1. diamond cubic elemental silicon (Fd-3m, No. 227), H–Ag complex (H_i–Ag_Si), charge +1, spin 1/2, about C1 symmetry, nucleus: Si with 3 Si at 2.32 to 2.35 Å and 1 Ag at 2.52 Å, with the most spin: PBEsol on HSE06 geometries (remark: the isotropic part lacks core polarization) isotropic ²⁹Si hyperfine coupling a -75.7 MHz, axial ²⁹Si hyperfine coupling b (A∥ = a + 2b) -27.6 MHz
2. alpha-quartz SiO2 (P3221), Al on Si's site next to interstitial H, charge +1, spin 1/2, about C1 symmetry, nucleus: Si with 4 O at 1.60 to 1.61 Å, 3.66 Å from the atom with the most spin: hybrid DFT (HSE06) (remark: HSE06, which gave the structure, may spread the hole too far; the isotropic part lacks core polarization) isotropic ²⁹Si hyperfine coupling a 9.96 MHz, axial ²⁹Si hyperfine coupling b (A∥ = a + 2b) -0.44 MHz
3. beta-trisilicon tetranitride, vacancy–Si complex (V_N–Si_N), charge +1, spin 1/2, on the N site with 3 Si at a mean 1.73 Å and the N site with 3 Si at a mean 1.74 Å, about C1 symmetry, nucleus: Si with 3 N at 1.73 Å, with the most spin: PBEsol on HSE06 geometries (remark: the isotropic part lacks core polarization) isotropic ²⁹Si hyperfine coupling a -401 MHz, axial ²⁹Si hyperfine coupling b (A∥ = a + 2b) -30.7 MHz
4. 4H-carborundum (P63mc, No. 186), vacancy–Si complex (V_C–Si_C), 4H polytype, charge +1, spin 1/2, on the quasi-cubic site of C and the quasi-cubic site of C, about C1 symmetry, nucleus: Si with 3 C at 1.87 to 1.92 Å and 1 Si at 2.56 Å, 3.3 Å from the atom with the most spin: r2SCAN on HSE06 geometries (remark: the isotropic part lacks core polarization) isotropic ²⁹Si hyperfine coupling a -39.8 MHz, axial ²⁹Si hyperfine coupling b (A∥ = a + 2b) -6.90 MHz
5. Si2N2O (Cmc21), O on N's site next to a vacancy of Si, charge 0, spin 1/2, about C1 symmetry, nucleus: Si with 2 O at 1.66 to 1.78 Å and 3 N at 1.81 to 1.94 Å, part of the defect, 1.93 Å from the atom with the most spin: DD-PBE0 on HSE06 geometries (remark: the isotropic part lacks core polarization) isotropic ²⁹Si hyperfine coupling a 12.3 MHz, axial ²⁹Si hyperfine coupling b (A∥ = a + 2b) -1.00 MHz